SrZn5 (P6/mmm) was studied in r²SCAN, where its crystallographic density Dx equals 6.31 g/cm3, its decomposition energy ΔEd (compound minus competing phases) equals 27 meV per atom, its cohesive energy equals 1.76 eV per atom and its electronic density of states at the Fermi level N(EF) equals 0.33 per eV per atom.